Crystal, Symmetry, Case, Theory, Remark, Common logarithm of the equilibrium F-to-host atom ratio in solid solution at 100 °C, Common logarithm of the equilibrium F-to-host atom ratio in solid solution at 400 °C, Common logarithm of the equilibrium F-to-host atom ratio in solid solution at 800 °C
MoC (molybdenum monocarbide), #187, "interstitial F (F_i), in equilibrium with F2 at 1 bar, compound phases excluded", PBEsol on rescaled r2SCAN geometries, not checked against measurements, -35.6, -21.6, -15.0
RuO2 (ruthenia), #136, "interstitial F (F_i), in equilibrium with HF and H2 at 1 bar each, compound phases excluded", PBEsol on rescaled r2SCAN geometries, "not checked against measurements; run without spin, though r2SCAN would give the crystal moments", -64.8, -37.8, -25.1
NbB2, P6/mmm, "interstitial F, under 1 bar each of HF and H2, if no compound forms", PBEsol on rescaled r2SCAN geometries, "not checked against measurements; the real crystal is probably full of vacancies, unlike this ideal one", -90.1, -52.1, -34.4